First-principles data

[AM05] CSi3 [P3m1], neutral Si vacancy (next to 3 C), 36-atom cell, C-rich (remark: doubtful: it includes the strain energy of another functional's geometry): E_f = 1.7 eV